Simulation summary

F-terminated monoclinic HfO2(001) (7.6 bridging F/nm²), C atom (bonded to H and 2 C; one of 5 alike) of intact adsorbed aniline, adsorbed at an areal density of 0.95/nm²; r2SCAN ΔSCF on r2SCAN+rVV10 geometries (remark: its lab check passed, but had no case like this; one of several forms of this termination; the surface is metastable, as it has a lower form); E_B(C 1s) (adsorbate-free surface E_vac = 0, calibrated to one experimental line) 290.15 eV
hydroxylated monoclinic ZrO2 (-111) facet with 4.5 μ-OH groups per nm², C atom (bonded to 2 H, C and Si) of intact adsorbed Si(nPr)Cl3, adsorbed at an areal density of 0.75/nm²; PBEsol ΔSCF on r2SCAN+rVV10 geometries (remark: its lab check passed, but had no case like this; partly dissociated, with a bond stretched by over 18%; at best metastable, as a reacted form is lower; a bond of the surface opens); E_B(C 1s) (adsorbate-free surface E_vac = 0, calibrated to one experimental line) 288.39 eV
α-cristobalite SiO2(101) slab with single (Q3) silanols at a coverage of 4.9 nm⁻², C atom (bonded to H, 2 C and Sc; C-C 1.42 Å, C-Sc 2.46 Å; one of 8 alike) of intact adsorbed Sc(MeCp)3, adsorbed at an areal density of 0.61/nm²; PBEsol ΔSCF on r2SCAN+rVV10 geometries (remark: its lab check passed, but had no case like this; partly dissociated, with a bond stretched by over 18%); E_B(C 1s) (adsorbate-free surface E_vac = 0, calibrated to one experimental line) 289.23 eV
amorphous Al2O3 with 7.2 OH groups/nm², C atom (bonded to 3 H and C; one of 4 alike) of intact adsorbed Hf(OEt)4, adsorbed at an areal density of 0.45/nm²; PBEsol ΔSCF on r2SCAN+rVV10 geometries (remark: its lab check passed, but had no case like this; one small patch, and a learned potential made the glass; the surface is metastable, as it has a lower form; a bond of the surface opens); E_B(C 1s) (adsorbate-free surface E_vac = 0, calibrated to one experimental line) 289.73 eV